Formula	Space group	Functional	Formation energy [eV per atom]
Mn₂Pt₅Ge	Pbam	r²SCAN	-0.58
Na2MgNiF6	P21/c	r²SCAN+U	-3.06
Ca₂Pd₆B	P4/mmm	r²SCAN	-0.64
MgAgP	F4̄3m	r²SCAN	-0.41
ZrTiSbAs	P-6m2	r²SCAN	-0.99
SrFePoO₆	C2	r²SCAN+U	-1.57
Re₆IrPd	P6̄m2	r²SCAN	-0.16
CeRu₂P₂	I4/mmm	r²SCAN	-1.11
Mn₂Ni₉Te	P4/mmm	r²SCAN	-0.11
La2FeAuN	P4/mmm	r²SCAN	-0.88
TaNi₂Se₆	C2/m	r²SCAN+rVV10	-0.48
CrRh₄Ir	Cmmm	r²SCAN	-0.13
Sc₂GaSi	Amm2	r²SCAN	-0.79
PdCu₄Ge	C2/m	r²SCAN	-0.08
ThRhGeH	P4/nmm	r²SCAN	-0.88
BaAu₂Zn₆	P4/mmm	r²SCAN	-0.27